DFT results

Within HSE06, Al-site W in AlN (charge -1, spin 2, about Cs symmetry, nucleus: N with 3 Al at 1.85 to 1.87 Å and 1 W at 2.09 Å, 2.09 Å from the atom with the most spin) (remark: sensitive to the k-mesh) is found to have an isotropic ¹⁴N hyperfine coupling a of -0.52 MHz, an axial ¹⁴N hyperfine coupling b (A∥ = a + 2b) of -0.85 MHz, a quadrupole coupling eQVzz/h of ¹⁴N of 0.70 MHz, a field-gradient asymmetry η of 0.22, a net spin on the atom (in its Voronoi cell) of 0.155 electrons and a net p spin on the atom (in its PAW sphere) of 0.031 electrons.
Within r2SCAN on HSE06 geometries, Re on Ga's site in wurtzite GaN (P63mc) (charge +1, spin 1/2, about Cs symmetry, nucleus: N with 1 Re at 1.93 Å and 3 Ga at 1.98 to 2.00 Å, 1.93 Å from the atom with the most spin, mean of 2 alike) (remark: in a test radical the isotropic part was over 25% off the all-electron value) is found to have an isotropic ¹⁴N hyperfine coupling a of 0.91 MHz and an axial ¹⁴N hyperfine coupling b (A∥ = a + 2b) of 2.44 MHz.
Within DD-PBE0 on HSE06 geometries, Al on B's site next to Si on B's site in h-BN (P63/mmc) (at the measured lattice, charge 0, spin 1/2, about C1 symmetry, nucleus: N with 2 B at 1.42 to 1.44 Å and 1 Si at 1.70 Å, 1.7 Å from the atom with the most spin) is found to have an isotropic ¹⁴N hyperfine coupling a of 20.8 MHz, an axial ¹⁴N hyperfine coupling b (A∥ = a + 2b) of 2.75 MHz, a quadrupole coupling eQVzz/h of ¹⁴N of -1.01 MHz and a net spin on the atom (in its Voronoi cell) of 0.051 electrons.